Calculated properties

We ran PBEsol on MgAuIn (space group #216) and found that its heat of formation is -0.41 eV/atom.
We ran HSE06 on MoPd5 (space group Cmmm) and found that its heat of formation is -0.10 eV/atom.
When Ba$_{4}$PO (space group #10) is calculated with BEEF-vdW, the heat of formation is -1.22 eV/atom.
We ran AM05+SOC on V$_{3}$WGa$_{2}$C$_{2}$ (space group #156) (remark: doubtful: it includes the strain energy of another functional's geometry) and found that its heat of formation is -0.45 eV/atom.
We ran SCAN on Rb$_{2}$AsOF$_{5}$ (space group #107) (remark: doubtful: it includes the strain energy of another functional's geometry) and found that its heat of formation is -2.56 eV/atom.
When Rb2Sc2F4BrCl3 (space group I4mm) is calculated with PET-MAD-S 1.6 (machine-learned potential), the heat of formation is -3.21 eV/atom.
We ran SCAN on ZrRh2Au (space group P4/mmm) (remark: doubtful: it includes the strain energy of another functional's geometry) and found that its heat of formation is -0.80 eV/atom.
When CdPbGe$_{2}$P$_{4}$ (space group #82) is calculated with LDA (remark: doubtful: it includes the strain energy of another functional's geometry), the heat of formation is 0.11 eV/atom.
We ran r2SCAN on Mg$_{2}$Zn$_{5}$S$_{5}$Te$_{2}$ (space group #160) and found that its heat of formation is -1.01 eV/atom.
We ran LDA on SrIr$_{2}$In$_{2}$ (space group #139) and found that its heat of formation is -0.33 eV/atom.
We ran PBEsol on YAu$_{4}$ (space group #139) and found that its heat of formation is -0.53 eV/atom.
When elpasolite Cs$_{2}$NaInF$_{6}$ is calculated with r2SCAN, the heat of formation is -3.02 eV/atom.
When InAlO3 (space group R3c) is calculated with LDA, the heat of formation is -2.63 eV/atom.
When W$_{6}$Al$_{2}$GaC$_{3}$ (space group #8) is calculated with r2SCAN, the heat of formation is 0.04 eV/atom.
When V$_{2}$CO (space group #160) is calculated with LDA, the heat of formation is -1.39 eV/atom.
We ran RPA@r²SCAN on ZnNiH3 (space group Pm-3m) and found that its heat of formation is 0.30 eV/atom.